Simulation summary

With r²SCAN on r²SCAN+rVV10 geometries, we obtain for an O atom (in H3O3Si; bonded to O and Si) of the adsorbed product of the step O-SiH3* + O3 → O-SiH2(OOOH)* (earlier: SiH3(NiPr2) binds at O-H and loses NiPr2 as HNiPr2) on α-cristobalite SiO2(101) with 4.9 single silanols per nm² (coverage 0.61 per nm²) (remark: the product may have lower forms) a ground-state q<sub>Bader</sub>(O) of -0.82 e, a final-state Bader charge of O, including the core-hole charge of -0.46 e and a number of electrons gained by the adsorbate on core-hole formation from Bader analysis, which overestimates the charge transfer of 0.11.